Calculated properties

| formula | system | method | remark | result |
|---|---|---|---|---|
| silicon (001) (clean, 2x1 reconstruction) | band of the bend of SiH bonded to Ge and two Si (2 modes per cell) at the reacting site after the step SiH2Cl2(g) → SiHCl2* + H* (at the two atoms of one dimer (bare Si and bare Ge)), simulation cell of 2.4 nm² | PBEsol | not checked against measurements; the product may have lower forms; rough, from few k-points | IR intensity per cell summed over both in-plane directions 550 km/mol |
| amorphous SiO2 with 4.1 OH per nm² | band of the C-H stretch of CH2 bonded to C and N (the higher in wavenumber of 2 such; one mode per cell) at the reacting site after the step O-H* + Hf(NEtMe)4 → O-Hf(NEtMe)3* + HNEtMe, 1.5 nm² cell | r²SCAN+rVV10 | not checked against measurements; one small patch, and a learned potential made the glass; the product may have lower forms | IR intensity per cell from the dynamic dipole normal to the surface 8.0 km/mol |